ordered InP0.4Sb0.6 in I-4m2, no. 119 / r2SCAN+D4 (remark: doubtful: the gap is so narrow that the bands may be crossed or inverted) / calculated VBM–CBM gap: 0.04 eV
Ru-Cu-Al compound RuCu2Al2 in P3m1, no. 156 / r2SCAN / DOS near E_F (about ±0.2 eV): 0.438 states/eV per atom
ordered Ba0.5Sr0.5Si2 in Immm, no. 71 / rev-vdW-DF2 (remark: doubtful: it includes the strain energy of another functional's geometry) / E_f: -0.29 eV per atom
InAlPSb in P2221 / r2SCAN / E_f: -0.33 eV per atom
cesium potassium silver oxide CsK2AgO2 in I4/mmm, no. 139 / r2SCAN / lowest q = 0 optical phonon frequency ν_opt (minus sign if imaginary): 58.73 cm-1 / average κ_L at 300 K: 1.090 W/m·K / κ_L (⊥ c, 300 K): 1.089 W/m·K / c-axis component of the lattice thermal conductivity tensor at 300 K: 1.092 W/m·K / isotropic average of the lattice thermal conductivity tensor at 300 K in the absence of isotopic disorder: 1.093 W/m·K
AgCuCdSiTe4 in I-4, -1% biaxial strain in the (110) plane / SevenNet-l3i5 (machine-learned potential) / lowest q = 0 optical phonon frequency ν_opt (minus sign if imaginary): 32.22 cm-1
CoSi in Pnma, -0.5% uniaxial strain along [010] / GFN1-xTB (tight binding) (remark: doubtful: it relaxed to a cell whose proportions differ from the given one's by over 8%) / E_strain: 0.079 meV/atom / σ (uniaxial, tension positive): -0.323 GPa
strontium gallium silicide Sr2GaSi in C2, no. 5 / r2SCAN / a: 4.723 Å / lattice parameter b: 11.79 Å / c-axis length: 4.228 Å / mass density: 3.853 g cm⁻³ / mean nearest-neighbour distance: 2.937 Å / mean interatomic distance between gallium and its 2 nearest neighbouring atoms: 2.576 Å
CuHg2GaTe2S2 in P1, no. 1 / HSE06 / electron band mass: 0.08 m_e
Ta-Cu-Al compound Ta2CuAl in I4/mmm, no. 139 / SOGGA / DOS near E_F (about ±0.2 eV): 0.453 states/eV per atom / average band velocity magnitude at E_F: 4.931 10⁵ m/s / isotropically averaged Drude plasma energy: 5.399 eV / basal-plane Drude plasma energy ħω_p: 6.258 eV / orientationally averaged ρλ figure of merit: 10.92 10⁻¹⁶ Ω m² / product of resistivity and electron mean free path in the ab plane: 8.293 10⁻¹⁶ Ω m²
MgCdSe2 in R3m, -1.2% uniaxial strain along [0001] / SevenNet-0 (machine-learned potential) / E_strain: 0.711 meV/atom / σ (uniaxial, tension positive): -0.648 GPa
SrVP2O8 in C2/m, no. 12 / HSE06 / maximum atom-resolved spin moment: 0.846 Bohr magnetons